Calculated properties

When Rh_Si–V_Si defect complex in orthorhombic Rh₂Si (Pnma) is calculated with GGA-PBEsol (remark: the same calculation in r2SCAN missed its lab check on diffusion in compounds), the effective formation energy (stoichiometric crystal at 300 °C) is 3.15 eV.
When gaseous Al(O2CH)2 (name: bis(formato)aluminium) is calculated with ωB97M-V//ωB97X-D3(BJ), the Al 3s share of the orbital emptied by vertical ionization is 42 %, the Al 3p share of the orbital emptied by vertical ionization is 33 %, the O 2p share of the orbital emptied by vertical ionization is 13 %, the share of the orbital emptied by vertical ionization that lies outside the free atoms' occupied shells is 6 % and the root-mean-square radius of the orbital emptied by vertical ionization is 1.7 Å.
When C on O's site next to Zr on Si's site in α-quartz SiO2 (P3221) (charge +2, C1 symmetry) is calculated with PBEsol at r2SCAN's lattice, the bond length C-O (at the defect) is 1.269 Å.
When the surface reaction SiI₃CH₃(ad) → CH₃(ad) + SiI₃(ad) on Si-terminated TiSi₂(021) (C49 phase, axis order a < c < b) is calculated with harmonic transition-state theory on rev-vdW-DF2 (remark: this method missed its lab check on barriers; the surface itself rearranges; an adsorbate has partly split; a lower path, on which other bonds change too, may exist; only an estimate, as no saddle converged), the log10 of the backward rate constant in s⁻¹ (300 °C, per site at unit coverages) is -1.2.
We ran r2SCAN ΔSCF on HSE06 geometries on a Sn atom (bonded to 6 O at 1.98 to 2.12 Å; 1.3 Å into the rutile SnO2 from the interface) in a stack of amorphous SiO2 on rutile SnO2(101) (remark: atoms' shifts narrowly missed their lab check; one small model of the interface) and found that its core-level Sn 3d binding-energy shift (relative to the mean line inside the rutile SnO2) is 0.36 eV.
When the Σ5 (001) twist grain boundary in fcc Ir is calculated with GGA-PBEsol (remark: the same calculation in r2SCAN missed its lab check), the grain boundary energy is 1.477 J/m².
When rutile-structured TiO₂ with Ti-site co-substitution of 4 Mg and 8 Ta per 12-f.u. supercell (lowest arrangement found, stress-free, space group P42/mnm, the ideal rutile cell's axes a ≤ b, single domain at 0 K and fixed strain) is calculated with GGA-PBEsol (remark: the same calculation in r2SCAN+rVV10 missed its lab check; undoped rutile TiO2 comes out much too soft), the permittivity between fields of ±1 MV/cm (along c) is 32.0, the polarization induced by 1 MV/cm (along c) is 2.74 μC/cm² and the energy density stored at 1 MV/cm (along c) is 1.37 J/cm³.
We ran PBEsol on rescaled r2SCAN geometries on a free-standing [110] NW (diameter 0.76 nm) of cubic Al (Fm3̄m) (8-atom repeat unit, axial transport at 300 K) (remark: not checked against measurements) and found that its ballistic conductance (Fermi level shifted by -0.2 eV) is 10.4 G₀, its ballistic conductance (Fermi level shifted by -0.1 eV) is 10.3 G₀, its ballistic conductance (Fermi level shifted by +0.1 eV) is 11.6 G₀ and its ballistic conductance (Fermi level shifted by +0.2 eV) is 10.8 G₀.
When CsCl-type LuPd (Pm-3m) is calculated with TASK (remark: not checked against measurements), the product ρλ of resistivity and mean free path (constant mean free path) is 8.41 ×10⁻¹⁶ Ω m².
We ran binary-encounter-Bethe (BEB) theory on Hartree-Fock orbitals with an ωB97M-V threshold on gaseous MoFCl5 (name: pentachlorofluoromolybdenum) (remark: not checked against measurements; Hartree-Fock's electronic state may differ from DFT's) and found that its electron-impact ionization rate coefficient (Maxwellian electrons, kT = 2 eV) is 2e-16 m³/s, its electron-impact ionization rate coefficient (Maxwellian electrons, kT = 3 eV) is 2.3e-15 m³/s, its electron-impact ionization rate coefficient (Maxwellian electrons, kT = 5 eV) is 1.9e-14 m³/s and its electron-impact ionization rate coefficient (Maxwellian electrons, kT = 10 eV) is 1.1e-13 m³/s.
When the reaction intermediate for cleavage of the In–N bond in InCl₂(H₂O)-NH₂ (InN cluster model) by HCl in aqueous solution (3 further explicit waters, etchant at 1 mol/L, its parts already together, a path on which the metal first binds the new group; at this point: with the bond whole and a new group other than water on the metal) is calculated with ωB97M-V/SMD//B3LYP-D4, the In-N Wiberg bond order (bond to the leaving group) is 0.33, the intrinsic atomic orbital charge on the central In is 1.22 e and the intrinsic atomic orbital charge on the leaving N is -0.81 e.
We ran transition-state theory on r2SCAN+rVV10 on the reaction [C5HF6O2]* + HfCl4 → Cl* + [C5HF6O2]HfCl3 at a full inhibitor layer of hexafluoroacetylacetone (enol) (bound by Hhfac + NH2* → C5HO2F6* + NH3; 1.7 per nm²) on a-Si₃N₄ with 4.3 NH₂/nm² and 4.3 NH/nm² (cell footprint 1.16 nm², gas pressure set to 10 Pa) (remark: not checked against measurements; its edge-sharing tetrahedra may be unusually reactive; one patch of a glass that a learned potential made; the slab has a lower form; with estimated vibrations) and found that its log10 of the net rate per site in s⁻¹, ignoring competing reactions (150 °C) is -12.1, its log10 of the net rate per site in s⁻¹, ignoring competing reactions (250 °C) is -9.9 and its log10 of the net rate per site in s⁻¹, ignoring competing reactions (350 °C) is -8.4.
When SiH₃N(C(CH₃)(NCH(CH₃)₂))(CH(CH₃)₂) on Si-terminated CoSi₂(111) is calculated with optB88-vdW//rev-vdW-DF2 (remark: the same calculation in rev-vdW-DF2 missed its lab check), the adsorption energy (negative if bound) is -1.10 eV and the formation energy (against CH4(g), NH3(g), SiH4(g) and H2(g)) is 5.26 eV.
When TiO₂ (rutile) ((111) film at +3% biaxial strain, space group Cc, the ideal rutile cell's axes a ≤ b) is calculated with DFT-LDA (remark: not checked against measurements; functionals disagree on how polar it is; undoped rutile TiO2 comes out much too soft), the mean polar displacement of Ti along a is 0.016 Å, the mean polar displacement of Ti along b is 0.016 Å and the mean polar displacement of Ti along c is 0.021 Å.
We ran ωB97M-V//ωB97X-D3(BJ) on gas-phase CO⁺ formation via e⁻ + FeBr(CO)₂ → FeBr(CO) + CO⁺ + 2e⁻ (remark: not checked against measurements; a ground state's spin is unsure) and found that its thermochemical threshold energy at 0 K is 14.97 eV.
We ran PBEsol on r2SCAN+rVV10 geometries on an m-HfO₂ (001) slab in vacuum (P21/c, 8 cation layers) (zero adsorbate coverage) (remark: not checked against measurements) and found that its surface energy (mean of both faces) is 1.70 J/m2, its energy relative to the bulk monoclinic (P21/c) phase is 350.0 meV per cation and its magnitude of the difference between its faces' vacuum levels is 0.01 eV.
When Bi on C's site in C (Fd-3m) (charge +1) is calculated with HSE06 hybrid DFT (remark: from a small supercell, whose images affect the defect strongly), the on-site force constant of Bi (in any direction) is 59.2 eV/Å².
When the gas-phase ion-pair formation e⁻ + Pt(CO)2(SMe2) → Pt(CO)2⁻ + Me2S⁺ + e⁻ is calculated with r2SCAN-D4//ωB97X-D3(BJ) (remark: not checked against measurements), the thermochemical threshold energy at 0 K is 8.10 eV.
We ran rev-vdW-DF2 on the (001) facet of θ-CuAl₂, Al-terminated, with adsorbed NH (in-plane cell area 1.46 nm²) (remark: not checked against measurements; the surface itself rearranges) and found that its mean formation energy per adsorbate (10.9 per nm², against NH3(g) and H2(g)) is -1.17 eV, its mean formation energy per adsorbate (11.6 per nm², against NH3(g) and H2(g)) is -1.09 eV and its mean formation energy per adsorbate (13.0 per nm², against NH3(g) and H2(g)) is -0.90 eV.
We ran scalar-relativistic r2SCAN on a pair of neutral K and Hf atoms in vacuum (different orbitals for different spins, lowest state found) and found that its expectation value of S² (1.3 Å apart) is 3.76, its expectation value of S² (1.4 Å apart) is 3.77, its expectation value of S² (1.5 Å apart) is 3.77, its expectation value of S² (1.6 Å apart) is 3.78, its expectation value of S² (1.8 Å apart) is 3.78 and its expectation value of S² (2 Å apart) is 3.78.
We ran r2SCAN on r2SCAN+rVV10 geometries on Sc in place of Ga paired with Sc in place of Ga at the 180° domain wall on (21-30) in wurtzite GaN (an IDB* with a kink every 2½ cells, whose step moves those kinks, charge 0, defect at (0.333, 0.667, 0) and (-0.333, 0.333, -0.5) of the non-polar parent's cell, one defect per 87 Å² of wall) (remark: not checked against measurements) and found that its highest overall climb for the wall to pass the defect (easier direction) is 1.389 eV, its highest overall climb for the wall to pass the defect (harder direction) is 1.393 eV and its barrier for the same area of wall without the defect is 1.135 eV.
We ran r2SCAN on PBEsol geometries on H_i at the 71° mixed 1/2⟨111⟩ dislocation in cubic W (Im3̄m) (b = 1/2⟨111⟩, ξ ∥ ⟨111⟩, (110) glide plane, defect repeated periodically every 8.2 Å along the line) (remark: this method missed its lab check) and found that its binding energy to the dislocation (positive if they attract) is 0.90 eV.
When Cl at the P site of monolayer black phosphorus (free-standing) is calculated with HSE06 hybrid DFT (remark: depends on the cell's size; not checked against measurements), the formation energy when neutral (from Cl2 gas and black P) is 0.55 eV and the formation energy when neutral (with P from the monolayer itself and the rest from the elements) is 0.56 eV.
We ran ωB97M-V//ωB97X-D3(BJ) on gaseous Sb(NMe2) (name: (dimethylamido)antimony) and found that its Sb 5p share of the extra electron's orbital in the relaxed anion is 97 % and its root-mean-square radius of the extra electron's orbital in the relaxed anion is 2.0 Å.